Simulation summary

Calculations on Pd2NiSn (Fm-3m) (lattice fixed to that of Pd2AgSn) with r2SCAN+SOC yield a net magnetic moment of 0.1 μB per atom.

With AM05, we obtain for TiMoCN (P-3m1) a density of states within about 0.2 eV of the Fermi level of 0.569 states/eV per atom.

Calculations on BeZnS2 (Pmn21) with SG4 yield a theoretical smallest direct gap of 2.658 eV.

With r2SCAN, we obtain for Ti6Ga2C (P4/mmm) (+2% axial strain in the [001] direction) a theoretical band gap of 0.0 eV.